First-principles data

Within CCSD(T)//ωB97X-D3(BJ), the reaction NiCl(OH)(g) → NiCl(g) + OH(g) (remark: not checked against measurements) is found to have a bond cleavage energy at 0 K of 3.94 eV. the gas-phase dissociation AsH2(NEtMe) → AsH(NEtMe) + H was studied in r2SCAN-D4//ωB97X-D3(BJ) (remark: not checked against measurements), where its bond cleavage energy at 0 K equals 2.71 eV. Within PBE0-D3(BJ)//ωB97X-D3(BJ), the vapor-phase elimination of atomic H from Ta(O)H2 to give Ta(O)H (remark: not checked against measurements; a ground state's spin is unsure) is found to have a bond cleavage energy at 0 K of 3.14 eV. Within PBE0-D3(BJ)//ωB97X-D3(BJ), the gas-phase dissociation GaCl(NH2)2 → Ga(NH2)2 + Cl (remark: not checked against measurements) is found to have a bond cleavage energy at 0 K of 4.51 eV. Within B2GP-PLYP-D3(BJ)//ωB97X-D3(BJ), the gas-phase dissociation MoF5(NHtBu) → MoF4(NHtBu) + F (remark: not checked against measurements) is found to have a bond cleavage energy at 0 K of 3.35 eV. Within CCSD(T)//ωB97X-D3(BJ), the vapor-phase elimination of atomic O from SO2H2 to give S(O)H2 (remark: not checked against measurements) is found to have a bond cleavage energy at 0 K of 4.34 eV. the gas-phase dissociation SnH(OMe)2 → Sn(OMe)2 + H was studied in ωB97M-V//ωB97X-D3(BJ) (remark: not checked against measurements), where its bond cleavage energy at 0 K equals 0.91 eV. Within PBE0-D3(BJ)//ωB97X-D3(BJ), the gas-phase dissociation AlH3(PH3) → AlH2(PH3) + H (remark: not checked against measurements) is found to have a bond cleavage energy at 0 K of 3.35 eV. Within B2GP-PLYP-D3(BJ)//ωB97X-D3(BJ), the gas-phase dissociation YH(NHMe)2 → YH(NHMe) + NHMe (remark: not checked against measurements) is found to have a bond cleavage energy at 0 K of 3.92 eV. the reaction ScCl3(CO)(g) → ScCl3(g) + CO(g) was studied in B2GP-PLYP-D3(BJ)//ωB97X-D3(BJ) (remark: not checked against measurements), where its bond cleavage energy at 0 K equals 0.73 eV. Within PBE0-D3(BJ)//ωB97X-D3(BJ), the gas-phase dissociation SiEtCl → SiCl + C2H5 (remark: not checked against measurements) is found to have a bond cleavage energy at 0 K of 2.84 eV. the vapor-phase elimination of atomic F from SiF(NH2)2 to give Si(NH2)2 was studied in B2GP-PLYP-D3(BJ)//ωB97X-D3(BJ) (remark: not checked against measurements), where its bond cleavage energy at 0 K equals 4.56 eV. the reaction GaCl2(NH3)(g) → GaCl2(g) + NH3(g) was studied in r2SCAN-D4//ωB97X-D3(BJ) (remark: not checked against measurements), where its bond cleavage energy at 0 K equals 0.97 eV. Within r2SCAN-D4//ωB97X-D3(BJ), the gas-phase dissociation GaH2(NMe2) → GaH(NMe2) + H (remark: not checked against measurements) is found to have a bond cleavage energy at 0 K of 3.37 eV. Within B2GP-PLYP-D3(BJ)//ωB97X-D3(BJ), the gas-phase dissociation TaCl4(OAc) → TaCl3(OAc) + Cl (remark: not checked against measurements) is found to have a bond cleavage energy at 0 K of 3.99 eV. Within B2GP-PLYP-D3(BJ)//ωB97X-D3(BJ), the gas-phase dissociation Ir(thd)(CO) → Ir(thd) + CO (thd: 2,2,6,6-tetramethyl-3,5-heptanedionato) (remark: not checked against measurements) is found to have a bond cleavage energy at 0 K of 3.27 eV.